Computed values

r²SCAN+U run on Ba7CaCu4Ir4O24 [P2] finished: mass density = 7.58 g/cm3, E_hull (compound itself excluded from the hull) = 49 meV atom⁻¹
r²SCAN+U run on magnesium iridium tungsten oxide (Mg3IrW4O16) [P2/c] finished: mass density = 7.94 g/cm3
r2SCAN run on Al3C3N7 [R3] finished: mass density = 2.00 g/cm3, E_hull (compound itself excluded from the hull) = 150 meV atom⁻¹, E_coh per atom = 5.77 eV per atom
r²SCAN+rVV10 run on BaLu2Hf4S12 [Cmcm] finished: mass density = 5.52 g/cm3, E_hull (compound itself excluded from the hull) = 17 meV atom⁻¹, E_coh per atom = 5.98 eV per atom
r²SCAN+rVV10 run on NaGeB3 [Amm2] finished: mass density = 3.43 g/cm3, E_hull (compound itself excluded from the hull) = -16 meV atom⁻¹, E_coh per atom = 4.94 eV per atom
r2SCAN run on Gd16Ga8O35 [P1] finished: mass density = 6.91 g/cm3, E_hull (compound itself excluded from the hull) = 43 meV atom⁻¹, E_coh per atom = 6.33 eV per atom
r2SCAN run on Ca2CuO3 [Immm] finished: mass density = 4.28 g/cm3, E_coh per atom = 5.18 eV per atom [measured: density 4.28 g/cm³ (single crystal, directly measured density)]
r²SCAN+rVV10 run on wurtzite CuCl [P63mc] finished: mass density = 4.37 g/cm3, E_hull (compound itself excluded from the hull) = 57 meV atom⁻¹, E_coh per atom = 3.28 eV per atom [measured: CuCl (F-43m): cohesive energy 3.16 eV per atom (heats of formation); CuCl (cubic, F-43m): density 4.14 g/cm³ (298 K)]
r²SCAN+rVV10 run on Cs-Cu-In-Bi compound Cs2CuInBi2 [Ibam] finished: mass density = 6.66 g/cm3, E_hull (compound itself excluded from the hull) = 140 meV atom⁻¹, E_coh per atom = 2.52 eV per atom, electronic density of states at the Fermi level N(EF) = 0.20 per eV per atom
r²SCAN+D4 run on orthorhombic Bi2Se3 finished: mass density = 7.56 g/cm3, E_hull (compound itself excluded from the hull) = 12 meV atom⁻¹ [measured: Bi2Se3 (R-3m): density 7.7 g/cm³ (293 K)]
r2SCAN run on Mg-Rh-Hg compound Mg4Rh5Hg2 [I4/mmm] finished: mass density = 9.62 g/cm3, E_hull (compound itself excluded from the hull) = 64 meV atom⁻¹, E_coh per atom = 3.48 eV per atom, electronic density of states at the Fermi level N(EF) = 0.45 per eV per atom
r2SCAN run on neodymium manganese germanide (NdMnGe) [P4/nmm] finished: mass density = 6.94 g/cm3, E_hull (compound itself excluded from the hull) = -33 meV atom⁻¹, electronic density of states at the Fermi level N(EF) = 0.08 per eV per atom
r2SCAN run on sodium indium sulfide (NaInS2) [R-3m] finished: mass density = 3.99 g/cm3, E_hull (compound itself excluded from the hull) = -72 meV atom⁻¹, E_coh per atom = 3.45 eV per atom
r2SCAN run on tungsten platinum carbide (W2Pt2C) [P6_3/mmc] finished: mass density = 18.92 g/cm3, E_hull (compound itself excluded from the hull) = 86 meV atom⁻¹, E_coh per atom = 7.18 eV per atom, electronic density of states at the Fermi level N(EF) = 0.56 per eV per atom
r2SCAN run on Co3FeN4 [P-43m] finished: mass density = 6.32 g/cm3, E_hull (compound itself excluded from the hull) = 126 meV atom⁻¹, E_coh per atom = 4.69 eV per atom, electronic density of states at the Fermi level N(EF) = 0.49 per eV per atom
PBEsol run on alpha-PbO2-type GeO2 finished: mass density = 6.27 g/cm3, E_hull (compound itself excluded from the hull) = 33 meV atom⁻¹ [measured: GeO2 (amorphous): density 3.629 g/cm³]
r2SCAN run on barium iridium oxide (Ba3IrO6) [P2_1/c] finished: mass density = 7.20 g/cm3, E_hull (compound itself excluded from the hull) = -35 meV atom⁻¹, E_coh per atom = 5.28 eV per atom
r2SCAN run on Ti4AgGa7Al4 [Pmmm] finished: mass density = 5.97 g/cm3, E_hull (compound itself excluded from the hull) = 28 meV atom⁻¹, E_coh per atom = 3.88 eV per atom, electronic density of states at the Fermi level N(EF) = 0.34 per eV per atom
r²SCAN+rVV10 run on cesium bismuth selenide (Cs3BiSe4) [P2_1/c] finished: mass density = 4.98 g/cm3, E_hull (compound itself excluded from the hull) = 33 meV atom⁻¹, E_coh per atom = 2.98 eV per atom
r²SCAN+rVV10 run on indium aluminum phosphide (InAlP2) [I-42d] finished: mass density = 3.72 g/cm3, E_hull (compound itself excluded from the hull) = -2 meV atom⁻¹, E_coh per atom = 3.91 eV per atom
r2SCAN run on BaCa11Si4Se10 [P21/m] finished: mass density = 3.58 g/cm3, E_hull (compound itself excluded from the hull) = 38 meV atom⁻¹, E_coh per atom = 4.50 eV per atom
r2SCAN run on Nd3PmPa4O16 [P-4m2] finished: mass density = 8.94 g/cm3, E_hull (compound itself excluded from the hull) = 22 meV atom⁻¹
r²SCAN+U run on sodium tungsten oxide (Na15W4O20) [P-1] finished: mass density = 4.87 g/cm3, E_hull (compound itself excluded from the hull) = 42 meV atom⁻¹
r2SCAN run on WMoS4 [Pmn21] finished: mass density = 5.92 g/cm3, E_coh per atom = 5.18 eV per atom